DFT results

Formula	Symmetry	Case	Method	Static dielectric constant	experiment
zinc-blende AlAs	F-43m	-	GGA-PBE	11.6	static permittivity = 10 (zincblende, low frequency)
willemite-II silicon nitride	-	-0.5% isotropic strain within the (001) plane	GGA-PBEsol	9.6	unstrained Si3N4 (phase not stated): static permittivity = 7 (microwave)